Calculated properties

| compound | case | theory | remark | result |
|---|---|---|---|---|
| aluminium arsenide | As-site Te adjacent to As-site C, charge 0, Cs symmetry, local vibrational mode: the 2nd highest of 13 found about its light atoms | RPBE at r2SCAN's lattice | further local modes may be missing | ω_harm (64-site cell, 1 k-point) 625 cm^-1 |
| gaseous TeMe(NiPr2) | name: (diisopropylamido)(methyl)tellurium | G0W0@ωB97X-D3(BJ)//ωB97X-D3(BJ) | - | ionization energy of occupied level 1, counted from the highest, degenerate levels grouped 7.6 eV |